First-principles data

| compound | system | theory | remark | mean F-W ICOHP (added F bonded to 1 W) [eV] | mean F-W bond order ICOBI (added F bonded to 1 W) |
|---|---|---|---|---|---|
| initially bare WO₃(001) (monoclinic phase) + 2.8 HF/nm² adsorbed | 1.08 nm² surface cell | r2SCAN+rVV10 | from a provisional projection | -5.63 | 0.63 |